When Li2EuIn2Ge2 in R-3m is calculated with r2SCAN+rVV10, the crystal density is 6.12 g cm⁻³, the formation energy ΔE_cp relative to the most competing phases is 28 meV/atom, the crystal binding energy relative to isolated atoms is 3.21 eV/atom and the density of states at the Fermi level is 0.12 per eV per atom. We ran r2SCAN on KLi2AuO2 in Pnnm and found that its heat of formation is -1.41 eV/atom. We ran PBE on SmLuO3 in Pnma (remark: 4f levels left out) and found that its calculated minimum vertical gap between the valence and conduction bands is 2.48 eV. When KNaIn2Te4 in I422 is calculated with r2SCAN, the heat of formation is -0.81 eV/atom. We ran r2SCAN on KAgCuO4 in C2/m and found that its crystal density is 4.05 g cm⁻³, its formation energy ΔE_cp relative to the most competing phases is 185 meV/atom, its crystal binding energy relative to isolated atoms is 3.24 eV/atom and its density of states at the Fermi level is 0.38 per eV per atom. We ran BEEF-vdW against the same structure on Li2NiGe in F-43m (compare: structure) and found that its E − E_ref in BEEF-vdW (ref: lower-energy structure in the trial report) is 10 meV/atom. We ran HSE06+D3 on Cu2BI5 in C2 and found that its mean atomic volume is 28.8 Å³/atom. We ran PBE on AuIrF8 in C2 and found that its crystal density is 4.96 g cm⁻³, its formation energy ΔE_cp relative to the most competing phases is 67 meV/atom and its crystal binding energy relative to isolated atoms is 3.22 eV/atom. We ran r2SCAN on BaCu2F7 in Imma and found that its heat of formation is -2.49 eV/atom. When PdBrCl in P3m1 is calculated with r2SCAN+rVV10, the total magnetic moment per atom is 0.00 μB/atom. We ran r2SCAN+U+rVV10 on FeOCl·2H2O in Pmmn and found that its crystal density is 2.60 g cm⁻³ and its formation energy ΔE_cp relative to the most competing phases is 109 meV/atom. We ran r2SCAN on RbTlO2 in R-3m and found that its incompressibility is 83 GPa.